compound  space group  system  theory  result
triclinic RbICl  P-1  Ba(Rb), 1 in 10  r2SCAN  total spin moment per cell 1 μB; largest local spin magnetic moment μ_spin 0.421 μB
TiRu2Ge  -  (110)-oriented film, about 8 Å thick, with Pb for the outermost Ge  r2SCAN  electronic density of states near the Fermi level (within about 0.2 eV) 0.566 states/eV per atom
tetragonal Rh4PtGa5  P4/mmm  neutral C(i), 40-atom cell, from the pure elements  PBEsol  formation enthalpy 3.12 eV
hexagonal Ag12Al5Ga  P-62m  -  r2SCAN  mean atomic volume 16.5 Å³/atom